RPBE on r2SCAN geometries predicts that Re on Ni's site in NiSi2 in Fm-3m (rich limits set by the pure elements or spontaneous vacancies, ignoring other compounds) (remark: not checked against measurements) has a dissolution energy of Re from bulk Re (Ni-rich) of 0.70 eV and a dissolution energy of Re from bulk Re (Si-rich) of -0.24 eV.
RPBE on r2SCAN geometries predicts that a vanadium-on-Pt substitution in platinum dialuminide in Fm-3m (remark: not checked against measurements) has a solution energy of V relative to bulk V and bulk Pt of 4.32 eV.
r²SCAN gives Ti_Mo in molybdenum phosphide in P-6m2 (remark: not checked against measurements) a solution energy of Ti relative to bulk Ti and bulk Mo of -0.95 eV.
r²SCAN predicts that one Br atom captured by the Rh monovacancy in rhodium silicide in Pnma (Br coordinated by 6 Si and 1 Rh, vacancy formation energy included, Br referenced to Br2 gas and removed Rh to elemental Rh) (remark: not checked against measurements) has an energy of solution ΔE_sol (ZPE not included) of 5.14 eV and a dissolution energy including zero-point vibrational energy of 5.17 eV.
PBE0-D3(BJ) on r2SCAN+rVV10 geometries gives one N2 molecule in amorphous Sc2O3 (at one cell's lowest site, centred 2.19 Å from the nearest atom of the undisturbed glass, closest contact N to O 2.36 Å) (remark: not checked against measurements; a learned potential made the glass; bonds of the glass change; for the intact gas, which may also react with the glass) a ΔE_sol (free gas → dissolved state, negative if exothermic) of 1.25 eV.
DD-PBE0 on r2SCAN geometries predicts that an Ni atom inserted into amorphous Al2SiO5 (charge q = -1, E_F − E_VBM = E_g/2, mean of the per-cell minimum-energy sites) (remark: not checked against measurements; a learned potential made the glass) has a solution energy relative to a free Ni atom of 0.68 eV.
r²SCAN predicts that Fe_Al in vanadium aluminum carbide in P63/mmc (remark: not checked against measurements) has a solution energy of Fe relative to bulk Fe and bulk Al of 1.08 eV.
HSE06 on r2SCAN geometries gives an extra W atom in phosphosilicate glass with one P to eight Si (charge q = +3, E_F − E_VBM = E_g/2, mean of the per-cell minimum-energy sites) (remark: not checked against measurements; the glass is a bond-switching model) a solution energy relative to a free W atom of -0.31 eV.
optB86b-vdW on r2SCAN geometries predicts that interstitial Ru in Ta4N5 in I4/m (remark: not checked against measurements) has a heat of solution of Ru from bulk ruthenium of 3.42 eV.
DD-PBE0 on r2SCAN geometries predicts that an extra Mo atom in amorphous Sc2O3 (charge +1, Fermi level at mid-gap, mean over cells' lowest sites) (remark: not checked against measurements; a learned potential made the glass; charge or spin leaves the guest in some cells; an electronic state is unsure) has a solution energy relative to a free Mo atom of -2.71 eV.
RPBE on r2SCAN geometries gives an In atom inserted into amorphous W39Si23N38 (inserted into the largest voids, then relaxed, average over sites) (remark: not checked against measurements; a learned potential made the glass) an insertion energy relative to bulk In of 1.02 eV.
optB86b-vdW on r2SCAN geometries gives Al_i in Ta4N3 in I4/mmm (vacancy-ordered rock-salt structure) (remark: not checked against measurements) a heat of solution of Al from bulk aluminum of 5.60 eV.